{"compound": "uncovered (110) face of tungsten", "system": "surface W atom (bonded to 10 W, and to 2 C and Ni of the adsorbate; level with the adsorbate-free surface's top heavy atom) beside the adsorbed product of the step Ni(CO)4 → Ni(CO)3* + CO*, 0.88 nm⁻² coverage", "method": "PBEsol ΔSCF on r2SCAN+rVV10 geometries", "remark": "its lab check passed, but had no case like this; the product may have lower forms", "W 4f7/2 BE (vs. EF, one-point calibration to experiment) [eV]": 31.14, "W 4f7/2 core-level shift with respect to the substrate line [eV]": -0.25}